{"formula": "amorphous In-Ga-Zn oxide (In:Ga:Zn = 2:3:1)", "case": "O atom (neighbours Ga at 1.90 Å (which has 4 O), Zn at 2.03 Å (4 O), In at 2.08 Å (4 O), In at 2.41 Å (5 O); 2.58 Å from the defect) at an O vacancy (charge +2; the missing O was bonded to 4 In; nearest metals In at 2.0 Å, In at 2.3 Å, In at 2.3 Å, In at 2.4 Å and Ga at 3.8 Å), 1 eV broadening, energy scale calibrated to ZnO's measured peak", "xc": "r²SCAN with half a core hole", "remark": "such values missed their lab check; a learned potential made the glass; includes a lasting rearrangement of the glass", "onset of the O K-edge absorption (where the cross-section reaches 0.25 Mb) [eV]": 531.85, "centroid of the O K-edge absorption (over 528 to 548 eV) [eV]": 538.49, "peak energy of the O K-edge absorption (1st of 2 peaks) [eV]": 534.5, "peak energy of the O K-edge absorption (2nd of 2 peaks) [eV]": 537.1}